Simulation summary

- N substituting for O near the a-Al₂O₃/a-InGaZnO₄ interface, 0.4 Å from interface 2 in a-Al₂O₃, coordinated by 2 Al and 2 In: TASK (remark: one site in one model; a metastable level in HSE06; the glass itself may hold the carrier; includes a wider rearrangement of the stack; not converged with the cell's size; an unsure charge correction; the same calculation in HSE06 missed its lab check) (+4/+3) charge transition level above the VBM of amorphous InGaZnO₄ 0.73 eV
- In substituting for Si near the a-SiO₂/a-InGaZnO₄ interface, 5.8 Å deep in the a-SiO₂ layer measured from interface 2, bonded to 4 O: HSE06 (remark: one site in one model; a metastable level; involves a charge at which the stack's own anions bond to each other; not converged with the cell's size; this method missed its lab check) (+1/0) charge transition level above the VBM of amorphous InGaZnO₄ 2.10 eV, energy from the +1/0 transition level up to the amorphous InGaZnO₄ CBM 0.52 eV, (+1/0) charge transition level above the VBM of amorphous SiO₂ 2.88 eV, energy from the +1/0 transition level up to the amorphous SiO₂ CBM 4.59 eV
- Ga on Hf's site near the interface of amorphous HfO2 on amorphous InGaZnO4, 2.0 Å into the amorphous HfO2 from interface 2, at a site bonded to 6 O: TASK (remark: one site in one model; a metastable level in HSE06; the glass itself may hold the carrier; involves a charge at which the stack's own anions bond to each other; not converged with the cell's size; the same calculation in HSE06 missed its lab check) (+1/0) charge transition level above the VBM of amorphous InGaZnO₄ 0.76 eV